Simulation summary

According to r²SCAN, the complex formed by Al at the Hf position and Cu in an interstitial position in baddeleyite-type HfO₂ (in the q = 0 charge state) has a q_Bader(Hf) for one atom 3.8 Å from the defect center of 2.63 e, a q_Bader(O) for one atom 3.8 Å from the defect center of -1.36 e and a q_Bader(O) for one atom 5.9 Å from the defect center of -1.30 e.